Simulation summary

* a shorted capacitor of polar (Pca21) Hf0.5Zr0.5O2 (001) between IrAl(110) electrodes, 8 cation planes thick, ordered alloy, CsCl-type IrAl strained to fit the film, abrupt single-domain model, polarization counted from cubic fluorite, polarized from bottom to top, with one O moved from the film's outermost layer into the electrode at the top interface, one per 79 Å², neutral cell, planes counted from the interface that the polarization points away from: r2SCAN+rVV10 (remark: not checked against measurements; an electrode reconstructed; the defect may be spread over several sites) out-of-plane polar shift between the cation and anion sublattices at cation layer 2 0.27 Å, out-of-plane polar shift between the cation and anion sublattices at cation layer 3 0.29 Å, out-of-plane polar shift between the cation and anion sublattices at cation layer 4 0.29 Å, out-of-plane polar shift between the cation and anion sublattices at cation layer 5 0.30 Å, out-of-plane polar shift between the cation and anion sublattices at cation layer 6 0.30 Å, out-of-plane polar shift between the cation and anion sublattices at cation layer 7 0.30 Å
* amorphous 3:2:1 indium-gallium-zinc oxide, Zn atom (bonded to 5 O at 1.99 to 2.27 Å), defect-free, quenched sample 3: LAK on r2SCAN geometries (remark: such values missed their lab check; a learned potential made the glass) ⁶⁷Zn quadrupolar coupling constant C_Q 8.0 MHz
* one Cl atom on a suspended h-BN monolayer with a B-centred tetravacancy (the B and its three nearest neighbours removed): transition-state theory on rev-vdW-DF2 on r2SCAN+rVV10 geometries (remark: not checked against measurements; bonds of the sheet break open; only between two bound sites, not for getting free; leaving the opening costs more; rough, by a factor of ten or more; no tunnelling) log10 k (k in s⁻¹) for crossing the sheet's penetration barrier at 25 °C, starting from the landing site -2.2, log10 k (k in s⁻¹) for crossing the sheet's penetration barrier at 400 °C, starting from the landing site 5.7
* pristine RuAl(110), ordered monolayer of the thiol C6H5F9S (R-SH → RS* + ½ H2, R = 1H,1H,2H,2H-perfluorohexyl): rev-vdW-DF2 (remark: not checked against measurements; r2SCAN+rVV10's magnetism here may be an artefact; a small difference, which magnifies errors) grafting energy per additional molecule between grafting densities of 2.28 and 2.66 nm⁻² (negative = favourable) -3.2 eV, grafting energy per additional molecule between grafting densities of 2.66 and 3.19 nm⁻² (negative = favourable) -2.8 eV